- Ba1 P1 Zn1 (110) (C2/m), 11.7 Å film: PBEsol+D3 VBM depth below vacuum 2.67 eV
- La5As4Bi (I4/mmm), (110) surface, 6.2 Å film: HSE12s VBM depth below vacuum 3.86 eV
- Ge1 Si5 (010) (P21/m), 3.9 Å film, hydrogen-capped: r²SCAN VBM depth below vacuum 5.22 eV
- monoclinic CeNbO4 (010), 5.6 Å film: HSE VBM depth below vacuum 6.26 eV